Q: What does r2SCAN on HSE06 geometries give for a tungsten substitutional on hafnium (WHf) in polar orthorhombic HfO₂ [Pca2₁] (charge -1, spin 3/2, about C1 symmetry, nucleus: Hf with 7 O at 2.05 to 2.27 Å, 3.4 Å from the atom with the most spin) (remark: hardly checked against measurements for such a metal; the electron may be partly the host's own; the isotropic part lacks core polarization)?
A: The isotropic ¹⁷⁷Hf hyperfine coupling a is 6.85 MHz and the axial ¹⁷⁷Hf hyperfine coupling b (A∥ = a + 2b) is 0.17 MHz.